formula  case  functional  remark  ¹¹⁵In isotropic hyperfine constant [MHz]  ¹¹⁵In dipolar hyperfine coupling T (A∥ = A_iso + 2T) [MHz]
c-indium oxide  defect pair of a zinc-for-indium substitution and a titanium-for-indium substitution (ZnIn–TiIn), charge +1, spin 1/2, on the In site with 6 O at a mean 2.19 Å and the In site with 6 O at a mean 2.19 Å, about C1 symmetry, nucleus: In with 6 O at 2.15 to 2.19 Å, 2.16 Å from the atom with the most spin  DD-PBE0 on HSE06 geometries  a lower, rearranged state exists; the isotropic part lacks core polarization  -118  -3.29